a mean-field microkinetic model on optB88-vdW//rev-vdW-DF2 (worse than guessing on published processes) run on nickel thermal ALD on the Ni(111) surface by alternating Ni(CH2CHCH2)2 and N2H4 pulses, doses: 10 Pa for 2 s then 100 Pa for 10 s, with 5 s purges (remark: this model missed its lab check; the model has no sink for the precursor's carbon, so any that stays limits growth; saturation is unsure, as dense layers rebuild the surface; unlimited, CVD-like growth from an endless supply of gas, with solid C favoured) finished: net growth per cycle of nickel at a deposition temperature of 200 °C = 0.42 atoms/nm², net growth per cycle of nickel at a deposition temperature of 300 °C = 19 atoms/nm², net growth per cycle of nickel at a deposition temperature of 400 °C = 78 atoms/nm²
a mean-field microkinetic model on optB88-vdW//rev-vdW-DF2 (worse than guessing on published processes) run on thermal ALD of NiSi on Ni/Si-terminated NiSi(111) from Ni(dmap)2, then SiH4, doses: 10 Pa for 2 s then 100 Pa for 10 s, with 5 s purges, dmap: 1-dimethylamino-2-propoxide (remark: this model missed its lab check; the precursor already loosens a ligand as it lands; the model has no sink for the precursor's carbon, so any that stays limits growth; saturation is unsure, as dense layers rebuild the surface; no growth of NiSi, with solid C favoured; that may be false, as this functional puts deposition too far uphill; not yet steady) finished: net growth per cycle of nickel at a deposition temperature of 200 °C = 0.0086 atoms/nm², net growth per cycle of silicon at a deposition temperature of 200 °C = 0.011 atoms/nm²